Computed values

crystal, symmetry, functional, remark, ΔE_mix vs. Fd-3m C and Fd-3m Si [meV atom⁻¹]
SiC3, "P-4m2, No. 115", PBEsol, doubtful: the cell and its end members may not have kept one structure, 407.4
Si7C, P-43m, MACE-MPA-0 (machine-learned potential), -, 169.5
Si3C5, "P-43m, No. 215", GFN1-xTB (tight binding), -, 367.9